At the r2SCAN level, rhombohedral PbGe₉ (R3m) shows a mean atomic volume of 24.6 Å3/atom. At the PBEsol level, cubic TiRhCuAl (F4̄3m) shows an elastic constant C44 of 94.20 GPa, an unscreened plasma energy averaged over polarisation directions of 3.773 eV, a mean ρ_0 × λ over crystal directions of 10.63 10⁻¹⁶ Ω m², a VRH Poisson's ratio of 0.359, a longitudinal wave velocity of the polycrystalline aggregate of 5.865 km/s and a transverse wave speed c_T in a polycrystalline solid of 2.747 km/s. According to PET-OMAD-S (machine-learned potential), Cd3Mg2STe4 (Imm2) has a compression modulus of 41 GPa. At the PBEsol level, trigonal SnGe₆C (P3m1) (+1.5% uniaxial strain along [0001]) (remark: without LO-TO splitting) shows a highest phonon wavenumber at q = 0 (without LO–TO splitting) of 572 cm⁻¹. According to PET-OMAD-S (machine-learned potential), rhombohedral ordered In₀.₆Ga₀.₄As₀.₈P₀.₂ (R3m) (remark: without LO-TO splitting) has a highest phonon wavenumber at q = 0 (without LO–TO splitting) of 320 cm⁻¹. At the PET-OMat-S (machine-learned potential) level, tetragonal Ta₃RuCd₂ (P4/mmm) shows a compression modulus of 141 GPa. According to r2SCAN, rhombohedral KTlI₂ (R3m) has a lattice parameter a of 4.874 Å, a unit-cell parameter c of 26.05 Å, a D_calc of 4.623 g/cm3, an average nearest-neighbour interatomic distance of 3.541 Å and an average distance between K and its 6 nearest neighbours of 3.572 Å. At the r2SCAN level, hexagonal HfC₂ (P6/mmm) (remark: doubtful) shows a D_calc of 11.58 g/cm3. At the HSE06+D3 level, monoclinic PtS₂Cl₂ (C2/m) (+2.4% uniaxial strain along [010], other dimensions held) shows a minimum optical phonon frequency ω_min at the Γ point (imaginary modes negative) of 97.80 cm⁻¹. According to HSE06+D3(BJ), Al2Se2S (Cm) has a computed energy band gap of 2.89 eV. As measured, WS2 (R3m) has a smallest direct gap of 2.06 eV (3R, 77 K, A exciton transition energy, exciton binding not added). According to LDA, 3R-WS₂ has a computed E_g^dir of 1.981 eV. According to rev-vdW-DF2, Ga2B5N6P (R3m) has an electronic density of states near the Fermi level (within about 0.4 eV) of 0.039 states/eV per atom. According to HSE06, trigonal Ti₂NiAl₃ (P3m1) has a computed energy band gap of 0.00 eV. At the r2SCAN level, C40 CrSi₂ (P6₂22) (+4.5% uniaxial strain along [11-20]) shows a total energy per atom referenced to zero strain of 27.19 meV atom⁻¹ and a uniaxial normal stress (compression negative) of 15.90 GPa. According to PBEsol, orthorhombic ordered AlP₀.₅As₀.₅ (Pmc2₁) (+1% uniaxial strain along [100]) has a mean atomic volume of 21.8 Å3/atom. At the optB88-vdW level, rhombohedral HfSnPtSe₆ (R3) (at 3 GPa) shows a computed energy band gap of 0.32 eV.